Calculated properties

Cd5ZnO6 [C2/m], interstitial C | DFT-r2SCAN (remark: may include the filling of a band, with the framework broken) | E<sub>b</sub> of one added C atom: -3.37 eV
SrLaGa<sub>4</sub> [P6/mmm], C in an interstitial position (C<sub>i</sub>) | DFT-r2SCAN | E<sub>b</sub> of one added C atom: -1.95 eV | effective volume of one added carbon atom: 3.8 Å³ | change in total magnetization of the cell upon insertion of one C atom: 0.00 μB
GaTi8N4 [I4/m], interstitial C | DFT-r2SCAN (remark: with one N atom pushed out of its site, with the framework broken) | E<sub>b</sub> of one added C atom: 0.81 eV
Ru<sub>7</sub>B<sub>3</sub> [P6<sub>3</sub>mc], C in an interstitial position (C<sub>i</sub>) | DFT (LDA) | E<sub>b</sub> of one added C atom: -1.93 eV | effective volume of one added carbon atom: 6.6 Å³ | change in total magnetization of the cell upon insertion of one C atom: 0.00 μB
Hf<sub>3</sub>Cu<sub>4</sub>Si<sub>2</sub> [P-62m], C in an interstitial position (C<sub>i</sub>) | DFT-r2SCAN | E<sub>b</sub> of one added C atom: -0.64 eV | effective volume of one added carbon atom: 7.6 Å³ | change in total magnetization of the cell upon insertion of one C atom: 0.00 μB
Ti<sub>3</sub>Pd<sub>12</sub>Cd [P4/mmm], C in an interstitial position (C<sub>i</sub>) | DFT-r2SCAN | E<sub>b</sub> of one added C atom: -1.67 eV | effective volume of one added carbon atom: 8.2 Å³ | change in total magnetization of the cell upon insertion of one C atom: 0.00 μB
SmPt₄Al₆ [P-6m2], interstitial C atom (Cᵢ) | MS2 (remark: 4f moments left out) | E<sub>b</sub> of one added C atom: -2.58 eV | effective volume of one added carbon atom: 4.7 Å³ | change in total magnetization of the cell upon insertion of one C atom: 0.00 μB
ordered ZnTe<sub>0.75</sub>Se<sub>0.25</sub> [P-43m], C in an interstitial position (C<sub>i</sub>) | r²SCAN+rVV10 | E<sub>b</sub> of one added C atom: -4.93 eV | effective volume of one added carbon atom: 15.8 Å³ | change in total magnetization of the cell upon insertion of one C atom: 2 μB
Zr<sub>2</sub>AlN MAX phase, C in an interstitial position (C<sub>i</sub>) | DFT-r2SCAN | E<sub>b</sub> of one added C atom: -0.64 eV | effective volume of one added carbon atom: 5.2 Å³ | change in total magnetization of the cell upon insertion of one C atom: 0.00 μB
Cs<sub>2</sub>K<sub>2</sub>TeO<sub>5</sub> [P4<sub>2</sub>/mnm], C in an interstitial position (C<sub>i</sub>) | DFT-r2SCAN (remark: with the framework broken) | E<sub>b</sub> of one added C atom: -0.78 eV
Hf<sub>2</sub>Al<sub>4</sub>C<sub>5</sub> [R-3m], C self-interstitial (C<sub>i</sub>) | DFT-r2SCAN (remark: with the framework broken) | E<sub>b</sub> of one added C atom: -2.33 eV
Sc4As3Te [Cmmm], interstitial C | DFT-PBEsol | E<sub>b</sub> of one added C atom: -2.98 eV | effective volume of one added carbon atom: 6.8 Å³ | change in total magnetization of the cell upon insertion of one C atom: 0.00 μB